Compound & Symmetry & Theory & Remark & ΔH$_{mix}$ relative to AlInGa$_2$Sb$_4$ (Pm) and AlInGa$_2$As$_4$ (Pm) [meV atom⁻¹] \\
\hline
AlInGa₂Sb₂As₂ & Pm & DFT-HSE06 & doubtful: it includes the strain energy of another functional's geometry & 27.61 \\